Calculated properties

Crystal, Space group, Case, Method, Result
AlSe2, "P-1, #2", in the AlS2 lattice, r2SCAN+D3(BJ), shear modulus (Hill average) 18.21 GPa; Young's modulus (Hill average) 48.67 GPa; Poisson's ratio (Hill average) 0.336
SrCaS4, "C2/m, #12", -, r2SCAN, shear modulus (Hill average) 13.54 GPa; Young's modulus (Hill average) 36.99 GPa; Poisson's ratio (Hill average) 0.366; longitudinal speed of sound in a polycrystal 4.766 km/s; transverse speed of sound in a polycrystal 2.193 km/s
CdSiO3, R-3, on the lattice of ZnSiO3, PBEsol, shear modulus (Hill average) 90.97 GPa; Young's modulus (Hill average) 249.8 GPa; elastic constant C11 562.4 GPa; elastic constant C12 295.8 GPa; elastic constant C13 251.7 GPa
In2Al4As5P, "P3m1, #156", -, SevenNet-l3i5 (machine-learned potential), shear modulus (Hill average) 28.77 GPa; Young's modulus (Hill average) 74.22 GPa; elastic constant C11 100.6 GPa; elastic constant C12 41.43 GPa; elastic constant C13 34.16 GPa; elastic constant C33 108.9 GPa